Simulation summary

W<sub>2</sub>Mo (Fmmm, #69) by rSCAN → density of states within about 0.4 eV of the Fermi level 0.509 states/eV per atom
YB4 (P4/mbm) by DFT (LDA) → density of states within about 0.4 eV of the Fermi level 0.113 states/eV per atom
MgAuF3 (Pm-3m) by vdW-DF-cx → density of states within about 0.4 eV of the Fermi level 0.960 states/eV per atom
ordered Ga<sub>0.5</sub>Al<sub>0.5</sub> (R-3m, #166), Sn on the Ga site, 25% Sn by RPBE (remark: doubtful: the k-mesh, or the interpolation on it, may be too coarse) → density of states within about 0.4 eV of the Fermi level 0.409 states/eV per atom
LaAu<sub>2</sub> (Imma, #74), neutral missing La atom, 24-atom cell by SCAN → density of states within about 0.4 eV of the Fermi level 0.624 states/eV per atom
Al<sub>2</sub>Cu (Immm, #71) by DFT (LDA) → density of states within about 0.4 eV of the Fermi level 0.340 states/eV per atom
Ti<sub>5</sub>C<sub>2</sub>N<sub>3</sub> (C2/m, #12), B on the N site (site 1 of 2), 4.76% B by DFT-PBE → density of states within about 0.4 eV of the Fermi level 0.329 states/eV per atom
HfTiN (Cmmm, #65), neutral Ti-on-Hf antisite, 24-atom cell by optB88-vdW → density of states within about 0.4 eV of the Fermi level 0.506 states/eV per atom
MgSnAs2 (R3m) by LDA+SOC → density of states within about 0.4 eV of the Fermi level 0.142 states/eV per atom
Ir<sub>3</sub>Pt (Pmmn, #59), Au on the Pt site, 12.5% Au by revPBE → density of states within about 0.4 eV of the Fermi level 1.086 states/eV per atom
Co<sub>3</sub>Fe (Pm-3m, #221) by DFT-r2SCAN → density of states within about 0.4 eV of the Fermi level 0.705 states/eV per atom, spin polarisation near the Fermi level -65.75 %, largest spin moment on one atom 2.880 μB
ordered W<sub>0.8</sub>Mo<sub>0.2</sub>N (P-6m2, #187) by DFT-PBE → density of states within about 0.4 eV of the Fermi level 0.543 states/eV per atom
aluminum antimonide, 2D sheet by WC → density of states within about 0.4 eV of the Fermi level 0.508 states/eV per atom
TaNi<sub>2</sub> (I4/mmm, #139) by PBE+SOC → density of states within about 0.4 eV of the Fermi level 0.492 states/eV per atom
LiBeIrCu (F-43m, #216), Ni on the Ir site, 25% Ni by DFT (LDA) (remark: doubtful) → density of states within about 0.4 eV of the Fermi level 0.287 states/eV per atom
TiMoAl<sub>4</sub> (Amm2, #38), Si on the Al site (site 3 of 4), 1 in 24 by r²SCAN+rVV10 → density of states within about 0.4 eV of the Fermi level 0.552 states/eV per atom
spinel trinickel tetrasulfide by DFT-PBEsol → density of states within about 0.4 eV of the Fermi level 0.578 states/eV per atom
fcc scandium by DFT-r2SCAN → density of states within about 0.4 eV of the Fermi level 1.793 states/eV per atom
VTa2NbC4 (Pmm2), neutral Nb-on-C antisite (site 4 of 4), 32-atom cell by rev-vdW-DF2 → density of states within about 0.4 eV of the Fermi level 0.396 states/eV per atom
Hf<sub>3</sub>CN<sub>2</sub> (C2/c, #15), F on the N site (site 1 of 2), 1 in 12 by DFT-r2SCAN → density of states within about 0.4 eV of the Fermi level 0.239 states/eV per atom
LaSc (P4/mmm, #123) by DFT (LDA) → density of states within about 0.4 eV of the Fermi level 1.289 states/eV per atom
Nb<sub>2</sub>Cr<sub>2</sub>CN (P4mm, #99), Co on the Cr site (next to 1 N), 1 in 8 by DFT (LDA) → density of states within about 0.4 eV of the Fermi level 0.567 states/eV per atom, spin polarisation near the Fermi level -1.63 %, net spin moment of the cell 0.900 μB, largest spin moment on one atom 0.532 μB
ordered HfTe<sub>1.5</sub>Se<sub>0.5</sub> (P3m1, #156) by DFT (LDA) → density of states within about 0.4 eV of the Fermi level 0.280 states/eV per atom
C40 tantalum disilicide (P6<sub>4</sub>22, #181) by DFT-PBEsol → density of states within about 0.4 eV of the Fermi level 0.300 states/eV per atom
Cu2Mn2AsSb (P4mm), neutral As-on-Sb antisite, 24-atom cell by DFT (LDA) → density of states within about 0.4 eV of the Fermi level 0.402 states/eV per atom, spin polarisation near the Fermi level -0.10 %, net spin moment of the cell 0.552 μB, largest spin moment on one atom 3.751 μB
SrCu<sub>2</sub>As<sub>2</sub> (I4/mmm, #139), neutral N interstitial, 25-atom cell by DFT-PBEsol → density of states within about 0.4 eV of the Fermi level 0.346 states/eV per atom
AuAg<sub>2</sub> (P-3m1, #164) by LDA+SOC (remark: doubtful) → density of states within about 0.4 eV of the Fermi level 0.280 states/eV per atom
TaMnAl<sub>10</sub> (P312, #149) by DFT-PBE → density of states within about 0.4 eV of the Fermi level 0.285 states/eV per atom
VWN2 (Pmm2) by DFT (LDA) → density of states within about 0.4 eV of the Fermi level 0.446 states/eV per atom
A15 V3Ge (Pm-3n), Ga substituting for Ge, 1 in 8 by DFT-PBEsol → density of states within about 0.4 eV of the Fermi level 1.299 states/eV per atom
ordered EuGa<sub>0.5</sub>Al<sub>1.5</sub> (R-3m, #166), neutral Ga-on-Al antisite, 24-atom cell by DFT-PBEsol → density of states within about 0.4 eV of the Fermi level 1.307 states/eV per atom, spin polarisation near the Fermi level 65.97 %, net spin moment of the cell 55.58 μB, largest spin moment on one atom 6.529 μB
Ga2BiSb (P4mm) by DFT (LDA) → density of states within about 0.4 eV of the Fermi level 0.323 states/eV per atom, energy of mixing from GaBi and GaSb in the P4/nmm structure 1.560 meV/atom